First-principles data

LAK with a full core hole on r2SCAN geometries run on amorphous InGaZnO4 of low density (5.53 g/cm³), O atom (neighbours In at 2.10 Å (which has 5 O), In at 2.17 Å (5 O), In at 2.26 Å (6 O), In at 2.35 Å (6 O); 2.31 Å from the defect) at an O vacancy (charge +2; the missing O was bonded to 2 In and 2 Ga; nearest metals In at 2.3 Å, Ga at 2.5 Å, In at 2.6 Å, Ga at 3.0 Å and Ga at 3.3 Å) (remark: such values missed their lab check; a learned potential made the glass) finished: O K-edge absorption onset shift relative to the same atom without the defect = -0.41 eV, shift in the center of gravity of the O K-edge absorption relative to the same atom without the defect = -0.51 eV
LAK with a full core hole on r2SCAN geometries run on amorphous In-Ga-Zn-O (In:Ga:Zn = 1:4:1), O atom (neighbours Ga at 1.85 Å (which has 3 O), Zn at 1.95 Å (4 O), In at 2.06 Å (6 O); 3.23 Å from the defect) at an O vacancy (charge 0; the missing O was bonded to 3 Ga; nearest metals Ga at 1.4 Å, Ga at 1.6 Å, Ga at 2.1 Å, Ga at 2.8 Å and Ga at 3.4 Å) (remark: such values missed their lab check; a learned potential made the glass) finished: O K-edge absorption onset shift relative to the same atom without the defect = -0.48 eV, shift in the center of gravity of the O K-edge absorption relative to the same atom without the defect = 0.21 eV